Simulation summary

According to rev-vdW-DF2, Ru(C₂H₅)(CO)* dissociation into Ru(C₂H₅)* and CO* on Ru(10-11) has a Ru-C distance in the transition state (breaking bond) of 2.53 Å, a magnitude of the transition state's imaginary frequency (rigid slab) of 69 cm-1, a net Bader charge on the adsorbate in the transition state of -0.35 e and a zero-point correction to the forward barrier of 0.01 eV.